Computed values

Compound & Space group & Case & Method & Remark & Vacuum work function [eV] \\
\hline
Sc2Ge2S5 & - & As replacing S (next to 3 Sc) in a sheet, site fraction 1/20 & GGA-PBEsol & doubtful & 6.25 \\
YTaSi2 & Pmc21, #26 & (010)-oriented surface, film thickness 5.3 Å & GGA-PBE & - & 3.50 \\
Fe2Co & Fmmm, #69 & (010)-oriented surface, film thickness 4.0 Å & GGA-PBEsol & - & 4.92 \\
TaNb2N3 & P-6m2, #187 & (11-20)-oriented surface, film thickness 8.8 Å & GGA-PBEsol & - & 4.26 \\
TaNbCN & Cm, #8 & (010)-oriented surface, film thickness 6.0 Å & GGA-PBE & - & 4.18 \\
eta-AuSn4 & Ccce, #68 & (110)-oriented surface, film thickness 8.5 Å & r²SCAN & - & 4.20 \\
RuAl & - & (110) film, about 11 Å thick, with Si for the outermost Al & GGA-PBEsol & - & 4.86 \\
ordered SnS1.5Te0.5 & Imm2, #44 & (110)-oriented surface, film thickness 16.3 Å & GGA-PBEsol & doubtful & 5.30 \\